DFT results

vacuum-separated ZrO2 (-111) slab containing 6 cation layers and constructed from the monoclinic structure (space group P21/c), 2 H2O on each face, 2 Y_Zr + 1 V_O per 44 Å² cell, dopants in the subsurface cation layer | r2SCAN+rVV10 (remark: not checked against measurements) | dopant-induced mean bond-vector change of cation layer 1 (layers counted from the face near the dopants) 0.48 Å | dopant-induced mean bond-vector change of cation layer 2 (layers counted from the face near the dopants) 0.46 Å | dopant-induced mean bond-vector change of cation layer 3 (layers counted from the face near the dopants) 0.20 Å | dopant-induced mean bond-vector change of cation layer 4 (layers counted from the face near the dopants) 0.11 Å | dopant-induced mean bond-vector change of cation layer 5 (layers counted from the face near the dopants) 0.06 Å | dopant-induced mean bond-vector change of cation layer 6 (layers counted from the face near the dopants) 0.04 Å
lone Ta ad-atom on Zr(0001) | transition-state theory on RPBE with PBEsol's prefactor (remark: the same calculation in r2SCAN+rVV10 missed its lab check on barriers; the program warned about an electronic state; the slab's magnetism may be an artefact) | hopping rate per path in the easiest direction at 25 °C 8.7e+09 s⁻¹ | hopping rate per path in the easiest direction at 100 °C 2.4e+10 s⁻¹
reaction Ru(acac)3* + O* → Ru(CH3C(O)CHC(CH2)O)(acac)2* + OH* on Ru(10-15) precovered with 5.9 O per nm², 1.69 nm² cell, acac: acetylacetonate | rev-vdW-DF2 (remark: the layer rearranges into a higher form than its reference, and a lower one may exist; the search may have missed a lower arrangement of the layer) | C-H bond length in the transition state (breaking bond) 1.39 Å | d(H–O) at the transition state for the incipient bond 1.35 Å | absolute value of the transition-state imaginary frequency, frozen slab 1567 cm-1 | net atomic Bader charges summed over the adsorbate in the transition state -1.38 e | zero-point vibrational energy correction to the forward reaction barrier -0.15 eV
pristine aluminum (111) substrate, N atom (in N2, which has no bond to the surface; bonded to N; one of 2 alike) of reacted N2O (split into N2 (with no bond to the surface) and O (on Al)), areal coverage of 0.91 per square nanometer | r2SCAN on r2SCAN+rVV10 geometries (remark: other products may be lower; a charge-transfer final state, so the main line may lie higher) | Q_Bader of N (final state, incl. core-hole charge) -0.70 e | number of electrons gained by the adsorbate on core-hole formation from Bader analysis, which overestimates the charge transfer 0.95
gaseous Rh(CH3S)F5 | PBE0-D3(BJ)//ωB97X-D3(BJ) (remark: spin-contaminated; a ground state's spin is unsure; a species has a lower, rearranged form) | energy of the quartet relative to the doublet 0.7 kJ/mol
self-supporting (011)-cut sheet of orthorhombic HfO2 (polar space group Pmn2_1, No. 31) made up of 5 layers of cations, Miller indices on a 3.4 × 5.1 × 3.8 Å lattice, 1 HF per 43 Å² cell on each face, face names set by the polarization of the unrelaxed cut | r2SCAN+rVV10 (remark: not checked against measurements; the film left that phase as it relaxed, and what it became depends on the search; rough, as the bare film leaves this phase) | [E(slab + n HF) − E(bare slab) − n E(HF)]/n -2.304 eV
H interstitial in amorphous In-Al-Zn-O (In:Al:Zn = 3:1:2), number of atoms: 154, sample index: 2 | HSE06 (relaxed in HSE06) (remark: a learned potential made the glass; not checked against measurements; the RPA puts such levels lower in energy) | (+1/-1) transition level below the conduction band minimum (most stable site for each charge state, hydride only for charge -1) -0.90 eV | (+1/-1) charge transition level below the conduction band minimum, between the most stable site of each charge state -0.48 eV
NHNH(ads) on Ir(100) | optB88-vdW//rev-vdW-DF2 (remark: the same calculation in rev-vdW-DF2 missed its lab check) | Ead (negative = bound) -3.16 eV | formation energy referenced to gas-phase NH3 and H2 0.02 eV
monoclinic zirconium(IV) oxide, La substituting for Zr complexed with H in an interstitial position, charge +1, spin 1/2, about C1 symmetry, nucleus: Zr with 7 O at 2.03 to 2.45 Å, 2.06 Å from the atom with the most spin | HSE06 hybrid DFT (remark: a lower, rearranged state exists) | quadrupolar coupling constant of ⁹¹Zr 29.5 MHz | asymmetry of the EFG tensor 0.48 | site spin magnetisation (Voronoi-cell integration) -0.015 electrons | Ns↑ − Ns↓ in the atom's PAW sphere -0.003 electrons | p-orbital spin population in the atom's PAW sphere -0.001 electrons | d-orbital spin population in the atom's PAW sphere -0.011 electrons
cubic RuSi (ruthenium monosilicide) in Pm-3m, cubic, solute Ag atoms, rich limits from the elemental reference phases or the onset of spontaneous vacancy formation, neglecting secondary compound phases | RPBE on r2SCAN geometries (remark: the same calculation in r2SCAN missed its lab check; may not be converged with the cell's size; this route is in doubt) | Ru-rich equilibrium activation enthalpy of diffusion via V_Ru, with its most stable site as the zero of energy 5.40 eV | equilibrium activation energy Q for diffusion via Si vacancies in the Ru-rich limit, measured from its lowest-energy site 2.30 eV | equilibrium activation energy Q for diffusion via Ru vacancies in the Si-rich limit, measured from its lowest-energy site 3.98 eV | Si-rich equilibrium activation enthalpy of diffusion via V_Si, with its most stable site as the zero of energy 2.77 eV
SnO2 (space group P42/mnm) with 2.08% of the Sn atoms replaced by As (5.7×10²⁰ cm⁻³), periodically repeated neutral dopants, lattice constants fixed at the undoped r2SCAN values | r2SCAN meta-GGA (remark: not checked against measurements) | spin–orbit coupling (SOC) contribution to the Fermi level position above the conduction band bottom for rigid-band filling of the pure host to the same electron density -0.001 eV
alpha-quartz silicon(IV) oxide, Mg substituting for Si complexed with Mg substituting for Si, lowest-energy configuration for each charge state | HSE06 hybrid DFT (remark: the supercell may bias an open shell's anisotropy; depends on the cell's size; not checked against measurements) | ΔE^f (q = -1, EF = Ev, hydrostatic, ΔV/V0 = -1.5%) 108 meV | ΔE^f (q = -1, EF = Ev, hydrostatic, ΔV/V0 = +1.5%) -112 meV | formation energy at +2% (001) biaxial strain relative to the unstrained crystal, charge state -1, Fermi level at the valence band maximum -364 meV | E_form(ε = -1%) − E_form(ε = 0), uniaxial σ ∥ [100], q = -1, EF = EV, lowest-energy orientation 67 meV | E_form(ε = +1%) − E_form(ε = 0), uniaxial σ ∥ [100], q = -1, EF = EV, lowest-energy orientation -105 meV
rutile GeO2 in P42/mnm, Mn on Ge's site, in the growth that favours it most, with chemical potentials relative to the elements of -4 eV for Mn and -3.25 eV for Ge | r2SCAN with HSE06 band edges (remark: not checked against measurements) | formation energy at the VBM for charge state 0 0.05 eV | formation energy at the VBM for charge state -1 3.25 eV | defect formation enthalpy with the Fermi energy at midgap 0.05 eV
hydroxylated α-Al2O3(0001) with a bridging OH density of 15.3 nm⁻², band of the Al-O stretch of OH bonded to two Al (one mode per cell) at the reacting site after the step O-SiMe3* + AlMe3 → O-AlMe2* + SiMe4 (earlier: SiMe3(NMe2) binds at O-H and loses NMe2 as HNMe2), 1.4 nm² surface cell | r2SCAN+rVV10 (remark: the product may have lower forms; less sure, as it couples to atoms that were held) | share of the assigned vibration in the band 57 %
a-InGaZnO (In:Ga:Zn = 1:1:4), O atom (bonded to 2 In and 2 Zn at 2.04 to 2.22 Å), defect-free quenched configuration #5 | HSE06 on r2SCAN geometries (remark: such values missed their lab check; a learned potential made the glass) | C_Q(¹⁷O) -2.94 MHz
reaction Ni(Me-amd)2* → Ni(CH3NC(CH3)NCH2)(Me-amd)* + H* on Al/Ni-terminated NiAl(110) precovered with 5.5 C2H5 per nm², 1.64 nm² cell, Me-amd: N,N'-dimethylacetamidinate | optB88-vdW//rev-vdW-DF2 (remark: the same calculation in rev-vdW-DF2 missed its lab check on clean surfaces' barriers; the barrier may be far too high, as the path may not begin at the reactant's lowest pose; counts from the reactant's rearranged layer; the top may be too high, as its layer is in a higher form than the reactant's; the search may have missed a lower arrangement of the layer; getting through the layer probably has a higher barrier; it binds differently on the clean surface) | ΔEa,app (covered − clean), with gas-phase reference states 3.15 eV
Ta(110) slab, initially bare, with O surface coverage of 26.1 atoms per square nanometre, reaction O(g) → O(surface), 0.92 nm² supercell | RPBE//r2SCAN+rVV10 (remark: r2SCAN+rVV10 missed its lab check; a rebuilt layer, which a real surface needn't reach) | average ΔE of reaction over the coverage range from zero to the present coverage -6.80 eV
the reaction Rh(CH2CHCH2)(CO)2* → Rh(CH2CHCH2)(CO)* + CO* on Rh(100) | optB88-vdW//rev-vdW-DF2 (remark: this method puts whole depositions too far uphill) | reaction energy for separately adsorbed reactants and products -0.27 eV
cubic GaP (gallium monophosphide) in F-43m, cubic, Zn_i at the 30° P-core Shockley partial, Burgers vector 1/6⟨112⟩, line along ⟨110⟩, glide plane (111), core structure: glide set, with its core atoms paired along the line, one defect per 15.4 Å of line | r2SCAN meta-GGA (remark: this method missed its lab check in Si) | segregation energy from the bulk (charge state +2) to the dislocation core (charge state 0), Fermi level at mid-gap, sign chosen so that positive means attraction 2.75 eV | Eb to the dislocation (q = 0, Eb > 0 attractive) 2.81 eV
β-gallium sesquioxide, S substituting for O complexed with a missing Ga atom, charge 0, spin 1/2, on the Ga site with 4 O at a mean 1.84 Å and the O site with 3 Ga at a mean 1.87 Å, about C1 symmetry, nucleus: Ga with 6 O at 1.95 to 2.13 Å, 3.43 Å from the atom with the most spin | r2SCAN on HSE06 geometries (remark: a lower, rearranged state exists) | nuclear quadrupole coupling constant (NQCC) of gallium-69 -17.6 MHz | site spin magnetisation (Voronoi-cell integration) -0.002 electrons
amorphous GaZnO_x (Ga/Zn = 5/1), Ga atom (bonded to 4 O; 3.12 Å from the defect) at interstitial H (charge -1; as H on metal; nearest metals Zn at 1.7 Å, Ga at 1.7 Å, Zn at 2.8 Å, Ga at 3.1 Å and Ga at 3.1 Å) | r2SCAN meta-GGA (remark: not checked against measurements; a learned potential made the glass; usually not the lowest form at this charge; without the cell's charged background, about 0.2 eV higher per unit of positive charge; with the core hole its sign may differ) | initial-state Ga 1s core-level binding energy shift relative to the Ga average in the defect-free film -0.28 eV | change in the atom's initial-state Ga 1s binding energy on introducing the defect 0.04 eV
a-InGaZnO (In:Ga:Zn = 4:1:1), O atom (bonded to 4 In; 3.87 Å from the defect) at interstitial H (charge -1; as a hydroxyl; nearest metals In at 2.6 Å, In at 2.7 Å, In at 2.7 Å, In at 2.7 Å and In at 2.7 Å) | LAK on r2SCAN geometries (remark: such values missed their lab check; a learned potential made the glass; the structure isn't a minimum in HSE06; it may ionize in a larger cell; metals trap two of the electrons, and in HSE06 such forms are almost never as stable as charge +1) | C_Q(¹⁷O) -3.27 MHz
hydrogenated amorphous carbon (a-C:H) with 36% H (modelled as C96H54), reaction C=C + HBr → C(Br)-CH of one molecule with one C=C bond, at one 1.37 Å bond picked for a low product, with the attacked C bonded to 1 H and 2 C, and the double bond's other C to 3 C at angles of 108° and 127° to the bond, with the molecule beside it, before it reacts | r2SCAN+rVV10 (remark: the glass is a bond-switching model; other bonds change too; the molecule is no longer intact at the start) | net charge on the attacked C by Bader partitioning -0.08 e | Bader net atomic charge of the double bond's other C 0.03 e | QTAIM charge of the molecule's Br atom -0.76 e | Bader charge q(H) of the transferred atom 0.13 e
Nb4N3 in I4/mmm, Sn migration by the vacancy mechanism, on Nb's site, paired with a vacancy of Nb | RPBE on r2SCAN geometries (remark: not checked against measurements; activation energies built on it missed their lab check) | activation energy for migration within the (001) plane 3.48 eV | upper bound on the barrier to 3D long-range migration, Em 3.99 eV | highest saddle-point energy for solute jumps, relative to the most stable solute–vacancy pair 1.49 eV